DFT results

compound, symmetry, case, theory, result
orthorhombic BaNd2S4, "Pnma, #62", (001) facet, r2SCAN+rVV10, E_surf 0.69 J/m^2
tetragonal CuCd2GaSe4, "I-4, #82", -, r2SCAN+rVV10, B_0 63 GPa
tetragonal MgHf4N5, "I4/m, #87", -, r²SCAN, formation enthalpy -1.86 eV per atom
tetragonal SrInBi2, "P4/mmm, #123", (111) facet, RPBE, DFT-RPBE adsorption energy E_ad of molecularly adsorbed CO2 -0.08 eV
orthorhombic Y2Si3, "Imm2, #44", -, r²SCAN, calculated band gap 0.00 eV
orthorhombic Ti5Ru6Al, "Immm, #71", (101) facet, r²SCAN, E_surf 2.95 J/m^2
rhombohedral In2Te2S, "R3m, #160", -, r2SCAN+rVV10, net spin moment 0.00 μ_B/atom
GaAl3N4, Cm, -, r²SCAN, formation enthalpy -1.38 eV per atom